First-principles data

formula & symmetry & system & method & result \\
\hline
TiNbAu & P4/nmm & - & HSE06 hybrid DFT & DOS near E$_{F}$ (about ±0.2 eV) 0.693 states/eV per atom \\
YNiMnZn & R3m & - & r2SCAN+SOC & DOS near E$_{F}$ (about ±0.2 eV) 0.527 states/eV per atom; maximum spin magnetic moment on a single atom 3.780 μB; max. abs. orbital moment on a single atom 0.019 μB \\
IrSn$_{2}$ & I4/mcm & - & MGGAC & DOS near E$_{F}$ (about ±0.2 eV) 0.319 states/eV per atom \\
PdIn2 & Fm-3m & - & BEEF-vdW & DOS near E$_{F}$ (about ±0.2 eV) 0.414 states/eV per atom; mean magnitude of the group velocity on the Fermi surface 10.56 10⁵ m/s; modulus of rigidity (Hill average) 20.46 GPa; VRH Young's modulus 55.09 GPa; elastic stiffness c11 85.92 GPa; elastic stiffness c12 46.68 GPa \\
LiLaScCd & F$\bar{4}$3m & - & r2SCAN meta-GGA & DOS near E$_{F}$ (about ±0.2 eV) 1.267 states/eV per atom; mean magnitude of the group velocity on the Fermi surface 2.384 10⁵ m/s \\
In$_{3}$Ga$_{2}$N$_{4}$As & R3m & +1.5% uniaxial strain parallel to [0001] & r2SCAN meta-GGA & DOS near E$_{F}$ (about ±0.2 eV) 0.053 states/eV per atom; strain-induced change in total energy 2.176 meV/atom; tension-positive uniaxial stress 3.026 GPa \\
V4FeW3 & Im-3m & +5.4% shear strain between [110] and [001] & TASK & DOS near E$_{F}$ (about ±0.2 eV) 0.450 states/eV per atom \\
MoPt$_{3}$ & P4/mmm & - & optB88-vdW & DOS near E$_{F}$ (about ±0.2 eV) 0.711 states/eV per atom; mean magnitude of the group velocity on the Fermi surface 5.845 10⁵ m/s \\
BaMgAl & I4/mmm & - & HSEsol & DOS near E$_{F}$ (about ±0.2 eV) 0.554 states/eV per atom; modulus of rigidity (Hill average) 15.77 GPa; VRH Young's modulus 39.71 GPa; elastic stiffness c11 57.72 GPa; elastic stiffness c12 12.44 GPa; elastic stiffness c13 17.10 GPa \\
LaN$_{2}$ & C2/c & - & GGA-PBEsol & DOS near E$_{F}$ (about ±0.2 eV) 0.486 states/eV per atom; Drude plasma energy ħω_p averaged over directions 5.000 eV; ρ$_{0λ}$ averaged over transport directions 10.85 10⁻¹⁶ Ω m² \\
YSc$_{3}$C$_{2}$S$_{2}$ & P3m1 & - & DFT-LDA & DOS near E$_{F}$ (about ±0.2 eV) 0.078 states/eV per atom \\
Mo$_{4}$AuC$_{2}$As & P$\bar{6}$m2 & - & SCAN & DOS near E$_{F}$ (about ±0.2 eV) 0.580 states/eV per atom \\